Within HSE06, BaAu₃Si (100) (I4mm) (7.0 Å thick film) (remark: doubtful: it includes the strain energy of another functional's geometry) is found to have a surface energy of 0.7 J/m2.

Within vdW-DF3-opt2, ScZr₂Co (110) (Pnma) (7.6 Å thick film) (remark: doubtful: it includes the strain energy of another functional's geometry) is found to have a surface energy of 1.8 J/m2.

The (001) surface of Mo3Pt2N (P4132) (5.1 Å film) was studied in PBEsol, where its surface energy equals 3.0 J/m2.

Within LDA, Hf₃Mn₂Ir (101) (P4/mmm) (12.0 Å thick film) (remark: doubtful: it includes the strain energy of another functional's geometry) is found to have a surface energy of 3.0 J/m2.

Within HSE06, Pd₇GaAs₂ (100) (I4/mmm) (5.9 Å thick film) (remark: doubtful: it includes the strain energy of another functional's geometry) is found to have a surface energy of 1.0 J/m2.

PtAuCuIn (100) (I4̄m2) (6.0 Å thick film) was studied in PET-OMat-S (machine-learned potential), where its surface energy equals 1.1 J/m2.

Within PBEsol, MgLaPt₄Al₂ (112̄0) (R3̄m) (8.6 Å thick film) is found to have a surface energy of 1.5 J/m2.

Within PBEsol, the (11-20) surface of Ni2SnSb (P-6m2) (9.8 Å film) is found to have a surface energy of 1.3 J/m2.

Within PET-OMAD-S (machine-learned potential), BaScZn₂ (110) (P4/mmm) (5.0 Å thick film) is found to have a surface energy of 0.6 J/m2.

Ir₃Co (100) (Imm2) (8.1 Å thick film) was studied in HSE06 (remark: doubtful: it includes the strain energy of another functional's geometry), where its surface energy equals 3.0 J/m2.

Within r²SCAN, chalcopyrite lithium aluminum ditelluride (110) (11.2 Å thick film) is found to have a surface energy of 0.4 J/m2.

The (11-20) surface of CoPdNi3 (R3m) (5.1 Å film) was studied in LDA (remark: doubtful: it includes the strain energy of another functional's geometry), where its surface energy equals 2.8 J/m2.

The (11-20) surface of Nb4SnC2S (P-6m2) (4.9 Å film) was studied in HISS (remark: doubtful: it includes the strain energy of another functional's geometry), where its surface energy equals 2.1 J/m2.

Ta₇Ni₆ (101̄1) (R3̄m) (4.2 Å thick film) was studied in r²SCAN+rVV10, where its surface energy equals 3.3 J/m2.

Within r²SCAN, La₃ZnIn₂ (110) (P4/mmm) (10.6 Å thick film) is found to have a surface energy of 0.8 J/m2.

Within PBEsol, the (100) surface of YAuBi2 (P4/nmm) (9.2 Å film) is found to have a surface energy of 0.8 J/m2.

Within PBEsol, Y₂CuAl₃ (010) (Cm) (8.9 Å thick film) is found to have a surface energy of 1.5 J/m2.

The (100) surface of LaZrCu (Cmcm) (10.1 Å film) was studied in HSE06 (remark: doubtful: it includes the strain energy of another functional's geometry), where its surface energy equals 1.1 J/m2.

Within PBEsol, Ti₅VIr₆ (001) (Immm) (6.1 Å thick film) is found to have a surface energy of 2.8 J/m2.

Within PET-OMAD-S (machine-learned potential), the (100) surface of Sn2HgBi2 (P-1) (13.2 Å film) is found to have a surface energy of 0.4 J/m2.

Pd₄Ge (100) (Cmmm) (8.0 Å thick film) was studied in LDA (remark: doubtful: it includes the strain energy of another functional's geometry), where its surface energy equals 1.6 J/m2.

Within PET-OMat-S (machine-learned potential), ZrTa₂C₃ (010) (C2/c) (14.3 Å thick film) is found to have a surface energy of 2.8 J/m2.

Within r²SCAN, PtPd (112̄0) (P6̄m2) (6.8 Å thick film) is found to have a surface energy of 1.9 J/m2.

Within HSE12s, SnN₂ (001) (Pa3̄) (12.7 Å thick film) (remark: doubtful: it includes the strain energy of another functional's geometry) is found to have a surface energy of 1.7 J/m2.